r2SCAN+U gives Ni31MnO32 (space group P2/m, no. 10) a compression modulus of 211 GPa.

r²SCAN gives Mg3Pt3Au2Be (space group P-62m, no. 189) a volume per atom of 15.3 Å³ per atom.

r²SCAN gives Y2Mg11Si (space group P4/nmm, no. 129) a volume per atom of 23.2 Å³ per atom.

r²SCAN predicts that CdBe4Te5 (space group I-4m2) has a volume per atom of 24.9 Å³ per atom.

r2SCAN, from the Fermi surface gives B33 HfNi a mean free-carrier plasma frequency ωpl of 3.84 eV.

HSE predicts that CuOsO4 (space group Cmmm, no. 65) has an E_f of -0.79 eV atom⁻¹.

r²SCAN predicts that ordered ScTe0.5S0.5 (space group R-3m, no. 166) has an E_f of -1.71 eV atom⁻¹.

r²SCAN gives a neutral gallium vacancy defect (VGa) in GaO (space group Pbca, no. 61) (Ga-rich) an E_form of 5.71 eV.

r2SCANh gives Mg3Zn12SnSe16 (space group I-43m, no. 217) a calculated band gap with SOC of 1.26 eV, a density of 4.81 g/cc and an energy above the convex hull of competing phases of 60 meV per atom.

r²SCAN gives CeThSb2 (space group R-3m, no. 166) a volume per atom of 33.2 Å³ per atom.

r2SCAN+D4 gives Hf8Te7 (space group I4mm, no. 107) an elastic shear modulus of 23 GPa and an elastic modulus of 58 GPa.

r²SCAN gives ordered MoGe0.75Si1.25 (space group P4/nmm, no. 129) a magnetic moment of 0.00 μB/atom.